Computed values

With r²SCAN+rVV10, we obtain for a C atom (bonded to O, and to Hf of the surface) of intact adsorbed CO on hydroxylated monoclinic HfO2(001), with 7.6 bridging OH per nm² (coverage 0.95 per nm²) an internuclear distance of the carbon-oxygen bond of 1.12 Å, a bond length between adsorbate C and surface Hf of 2.52 Å and a height z (z = 0 at the top heavy atom of the adsorbate-free surface) of 1.1 Å.
With HSE06 at r²SCAN's lattice, we obtain for a C-on-O substitution adjacent to a Sc-on-Hf substitution in ordered Hf0.5Zr0.5O2 in #7 (polar orthorhombic phase, alternating Hf and Zr (001) planes, -1 charge state, 3-fold coordinated O site, C1 symmetry) a d(C–O) at the defect of 1.499 Å.
Calculations on a C atom (bonded to O and Co, and to 2 Ru of the surface) of intact adsorbed Co(CO)3(NO) on bare Ru(0001) (coverage 0.99 per nm²) with r²SCAN+rVV10 (remark: partly dissociated, with a bond stretched by over 18%) yield an internuclear distance of the carbon-oxygen bond of 1.21 Å, an internuclear distance of the carbon-cobalt bond of 1.87 Å, a length of the shortest bond from carbon to surface ruthenium of 2.04 Å, a longest C–Ru bond length to the surface of 2.43 Å and a height z (z = 0 at the top heavy atom of the adsorbate-free surface) of 1.8 Å.
With r²SCAN+rVV10, we obtain for a C atom (in C5H7O2; bonded to O and 2 C; one of 2 alike) of reacted acetylacetone (enol) (split into C5H7O2 (on Al) and H (on O)) on Al2O3 (amorphous, bare surface) (surface coverage 0.90 nm⁻²) (remark: one small patch, and a learned potential made the glass; other products may be lower) an internuclear distance of the carbon-oxygen bond of 1.28 Å, a minimum bond distance r_min(C–C) of 1.39 Å, a longest C-C bond distance of 1.49 Å and a height z (z = 0 at the top heavy atom of the adsorbate-free surface) of 2.0 Å.